According to PBEsol on rescaled r²SCAN geometries, a freestanding 0.44-nm-diameter nanowire oriented along the [110] direction of cubic rhodium silicide (#198) (modeled as a periodic Rh₄Si₄ cell of 8 atoms) (remark: not checked against measurements; partly reconstructed from the ideal cut) has an excess energy with respect to bulk at 0 K of 1.615 eV atom⁻¹ and an energy relative to bulk, normalised to the nominal surface area (T = 0 K) of 2.25 J m-2.